Calculated properties

Compound  Space group  System  Method  Result
ordered Hf₀.₅Zr₀.₅O₂  No. 7  Al–Ti complex (Al(Zr)–Ti(Hf)), polar orthorhombic phase, Hf and Zr in alternate (001) planes, charge -2, spin 1/2, about C1 symmetry, nucleus: Hf with 7 O at 2.02 to 2.31 Å, 3.78 Å from the atom with the most spin  DD-PBE0 on HSE06 geometries  spin density integrated over the atom's Voronoi cell 0.002 electrons
4H-SiC  -  Cl–Ga complex (Cl(C)–Ga(Si)), 4H polytype, charge -1, spin 1/2, on the hexagonal site of C and the hexagonal site of Si, about C1 symmetry, nucleus: Si with 3 C at 1.83 to 1.84 Å, 1 Cl at 2.45 Å and 3 Si at 2.63 to 2.64 Å, with the most spin  DFT-HSE06  spin density integrated over the atom's Voronoi cell 0.309 electrons; s contribution to the site's PAW-sphere spin magnetisation 0.014 electrons; p contribution to the site's PAW-sphere spin magnetisation 0.125 electrons; Nd↑ − Nd↓ in the atom's PAW sphere 0.017 electrons